Relaxed structures from a DFT study of these cases:
- a 2-atom Ti cluster on bare monoclinic HfO2(-111)
- a single Ti adatom on bare monoclinic HfO2(-111)
- a 3-atom Ti cluster on bare monoclinic HfO2(-111)
- a 4-atom Ti cluster on bare monoclinic HfO2(-111)
- a 5-atom Ti cluster on bare monoclinic HfO2(-111)
- a 6-atom Ti cluster on bare monoclinic HfO2(-111)

They can include metastable forms and reference structures, such as a clean host or a free molecule. Learned potentials proposed many of the starting structures, and made any amorphous part.

A slab (Hf36O72Ti6, net moment 2 μB), relaxed in PBEsol with the first 36 atoms held:
114
Lattice="11.8704 0 0 -4.9449 11.0328 0 0 0 27.3" pbc="T T F"
O 7.924 3.174 2
O 2.319 6.852 2
O -3.286 10.529 2
O 10.59 0.416 2.448
O 4.985 4.093 2.448
O -0.62 7.771 2.448
O 4.385 0.5 2.553
O -1.22 4.177 2.553
O 5.045 7.855 2.553
O 8.164 0.628 2.949
Hf 9.442 2.306 2.904
O 2.559 4.306 2.949
Hf 3.837 5.984 2.904
O -3.046 7.983 2.949
Hf -1.768 9.662 2.904
O 1.771 1.988 3.136
O 8.036 5.665 3.136
O 2.431 9.343 3.136
Hf 3.79 2.556 3.16
Hf -1.815 6.234 3.16
Hf 4.451 9.911 3.16
Hf 6.25 0.095 3.445
Hf 0.579 0.316 3.425
Hf 0.645 3.772 3.445
Hf 6.844 3.994 3.425
Hf 6.91 7.45 3.445
Hf 1.239 7.671 3.425
O 5.826 2.098 3.943
O 0.221 5.776 3.943
O 6.486 9.454 3.943
O -0.571 2.208 4.154
O 5.695 5.886 4.154
O 0.09 9.564 4.154
O 8.513 3.06 4.492
O 2.908 6.738 4.492
O -2.697 10.416 4.492
O 3.718 2.898 5.13
O -1.872 6.573 5.13
O 4.399 10.239 5.137
O 6.628 0.183 5.495
O 1.026 3.836 5.508
O 7.303 7.543 5.496
O 0.231 0.257 5.728
O 6.498 3.929 5.731
O 0.869 7.624 5.72
Hf 5.445 2.035 6.025
Hf 6.142 9.356 6.029
Hf -0.104 5.696 6.064
O 4.208 0.411 6.206
O -1.382 4.08 6.241
O 4.873 7.787 6.228
Hf -0.282 2.236 6.264
Hf 6 5.916 6.254
Hf 0.369 9.594 6.275
Hf 8.534 3.515 6.482
Hf 2.891 7.182 6.495
Hf -2.675 10.877 6.475
O 9.628 1.651 6.563
O 4.065 5.369 6.562
O -1.576 9.033 6.611
Hf 8.36 0.066 6.732
Hf 2.771 3.824 6.797
Hf -2.822 7.395 6.771
O 8.079 5.48 7.025
O 2.392 9.201 7.018
O 1.756 1.832 7.059
O 1.639 5.622 7.25
O 7.197 1.893 7.293
O -3.986 9.289 7.296
O 4.484 2.865 7.623
O -1.13 6.531 7.638
O 5.18 10.231 7.669
O 6.165 6.42 8.214
O -0.311 2.552 8.318
O 0.398 10.061 8.335
O 8.763 3.534 8.62
O 3.22 7.394 8.606
O -2.384 10.982 8.645
O 3.089 11.004 8.849
O 2.399 3.663 8.866
O -3.218 7.354 8.9
Hf 1.434 1.786 9.228
Hf 7.556 1.955 9.323
Hf 2.11 9.096 9.298
Hf -3.608 9.387 9.328
Hf 7.593 5.406 9.35
O 0.748 7.502 9.508
O 4.221 5.256 9.629
Hf 5.045 7.323 9.638
Hf 5.159 10.653 9.618
Hf 4.457 3.168 9.653
O 6.497 3.7 9.717
O 0.007 5.068 9.689
Hf 2.089 5.75 9.664
Hf -1.242 6.856 9.681
O 0.232 0.18 9.755
Hf -1.339 3.423 9.803
O 5.656 1.369 9.875
O 6.371 8.9 9.853
Hf -0.583 10.774 9.879
O 9.46 1.602 10.252
O 9.435 5.271 10.33
O -1.795 9.003 10.263
O 3.142 1.688 10.506
O 3.951 9.172 10.481
O 6.354 6.154 10.809
O 0.541 2.86 10.873
O 0.849 9.758 10.912
Ti 0.853 7.862 11.533
Ti 4.533 5.481 11.581
Ti 0.085 4.838 11.701
Ti 2.306 3.303 11.795
Ti 3.312 7.813 11.906
Ti 2.1 5.707 12.585

A slab (Hf36O72Ti6, net moment 2 μB), relaxed in rev-vdW-DF2 with the first 36 atoms held:
114
Lattice="11.8704 0 0 -4.9449 11.0328 0 0 0 27.3" pbc="T T F"
O 7.924 3.174 2
O 2.319 6.852 2
O -3.286 10.529 2
O 10.59 0.416 2.448
O 4.985 4.093 2.448
O -0.62 7.771 2.448
O 4.385 0.5 2.553
O -1.22 4.177 2.553
O 5.045 7.855 2.553
O 8.164 0.628 2.949
Hf 9.442 2.306 2.904
O 2.559 4.306 2.949
Hf 3.837 5.984 2.904
O -3.046 7.983 2.949
Hf -1.768 9.662 2.904
O 1.771 1.988 3.136
O 8.036 5.665 3.136
O 2.431 9.343 3.136
Hf 3.79 2.556 3.16
Hf -1.815 6.234 3.16
Hf 4.451 9.911 3.16
Hf 6.25 0.095 3.445
Hf 0.579 0.316 3.425
Hf 0.645 3.772 3.445
Hf 6.844 3.994 3.425
Hf 6.91 7.45 3.445
Hf 1.239 7.671 3.425
O 5.826 2.098 3.943
O 0.221 5.776 3.943
O 6.486 9.454 3.943
O -0.571 2.208 4.154
O 5.695 5.886 4.154
O 0.09 9.564 4.154
O 8.513 3.06 4.492
O 2.908 6.738 4.492
O -2.697 10.416 4.492
O 3.715 2.903 5.145
O -1.874 6.577 5.144
O 4.396 10.241 5.152
O 6.634 0.185 5.509
O 1.032 3.837 5.522
O 7.307 7.545 5.51
O 0.228 0.255 5.749
O 0.868 7.623 5.741
O 6.493 3.928 5.751
Hf 5.446 2.039 6.048
Hf -0.104 5.699 6.087
Hf 6.142 9.359 6.05
O 4.206 0.411 6.222
O 4.869 7.787 6.247
Hf -0.283 2.237 6.286
O -1.384 4.08 6.257
Hf 6.001 5.918 6.278
Hf 0.369 9.595 6.3
Hf 8.531 3.511 6.502
Hf 2.89 7.177 6.519
Hf -2.677 10.873 6.494
O 9.627 1.646 6.581
O 4.064 5.363 6.59
O -1.576 9.028 6.631
Hf 8.358 0.06 6.76
Hf 2.767 3.814 6.829
Hf -2.823 7.388 6.798
O 8.078 5.479 7.047
O 1.756 1.831 7.089
O 2.392 9.197 7.051
O 7.19 1.89 7.331
O 1.632 5.616 7.291
O -3.993 9.283 7.335
O 4.485 2.851 7.669
O -1.126 6.522 7.681
O 5.185 10.223 7.713
O 6.154 6.415 8.254
O -0.319 2.544 8.357
O 0.39 10.059 8.379
O 8.776 3.532 8.652
O 3.218 7.391 8.651
O -2.381 10.976 8.675
O 2.397 3.658 8.921
O -3.218 7.348 8.944
O 3.089 11.002 8.891
Hf 1.433 1.779 9.275
Hf 7.556 1.953 9.375
Hf 7.594 5.41 9.407
Hf 2.105 9.096 9.351
Hf -3.61 9.38 9.38
O 0.748 7.5 9.571
Hf 4.454 3.166 9.714
O 4.219 5.253 9.703
Hf 2.083 5.74 9.732
Hf -1.24 6.852 9.741
Hf 5.037 7.316 9.7
Hf 5.156 10.651 9.676
O 0.233 0.176 9.816
O 6.496 3.703 9.764
O 0.008 5.061 9.756
O 5.66 1.366 9.937
Hf -1.337 3.417 9.866
O 6.37 8.889 9.915
Hf -0.591 10.775 9.942
O 9.453 1.599 10.328
O -1.801 8.999 10.334
O 9.431 5.263 10.405
O 3.945 9.175 10.548
O 3.14 1.659 10.566
O 0.538 2.837 10.938
O 6.371 6.158 10.879
O 0.855 9.765 10.98
Ti 0.852 7.862 11.627
Ti 4.544 5.481 11.68
Ti 0.075 4.839 11.799
Ti 2.304 3.28 11.894
Ti 3.321 7.822 12.004
Ti 2.103 5.704 12.685
